Simulation summary

According to HSE06, Zr6InZn (space group Pm-3) has a calculated E_g of 0.00 eV.

According to HSE06, CsZnAs (space group P-6m2) has a calculated E_g of 1.01 eV.